| Formula | Space group | Case | Method | Result |
|---|---|---|---|---|
| NbAs (niobium arsenide) | I4$_1$md, #109 | +3.6% shear deformation between [100] and [001] | PET-MAD-S 1.6 (machine-learned potential) | strain energy per atom 6.330 meV atom⁻¹; shear stress 3.282 GPa |
| 9R perovskite barium metasilicate | - | uniaxial [1$\bar{1}$00] strain of -4.5%, laterally clamped | AM05 | strain energy per atom 23.75 meV atom⁻¹; uniaxial stress (+ tensile, − compressive) -15.07 GPa |
| HgMoO$_4$ (mercury(II) molybdate) | C2/c, #15 | under biaxial strain of -1.2% in the (100) plane | MACE-MPA-0 (machine-learned potential) | strain energy per atom 0.891 meV atom⁻¹; mean in-plane stress (negative in compression) -0.813 GPa |
| C16 Zr2Ni | I4/mcm | +1.5% uniaxial strain along [110] | PET-OMat-S (machine-learned potential) | strain energy per atom 0.219 meV atom⁻¹; uniaxial stress (+ tensile, − compressive) 0.243 GPa |
| InAl$_3$SbAs$_3$ | P3m1, #156 | +3% (10$\bar{1}$0) biaxial strain, out-of-plane dimension fixed | DFT-r2SCAN | strain energy per atom 21.47 meV atom⁻¹; mean in-plane stress (negative in compression) 4.163 GPa |
| Mg$_3$Zn$_2$Te$_5$ | I$\bar{4}$m2, #119 | uniaxial [001] strain of +2.25%, laterally clamped | DFT-r2SCAN | strain energy per atom 2.878 meV atom⁻¹; uniaxial stress (+ tensile, − compressive) 1.282 GPa |
| YAlN$_2$ | P3m1, #156 | under biaxial strain of -1% in the (10$\bar{1}$0) plane | DFT-PBEsol | strain energy per atom 1.887 meV atom⁻¹; mean in-plane stress (negative in compression) -2.078 GPa |
| Pd2Ni | I4/mmm | +1% uniaxial strain along [001] | EAM (force field) | strain energy per atom 0.307 meV atom⁻¹; uniaxial stress (+ tensile, − compressive) 0.721 GPa |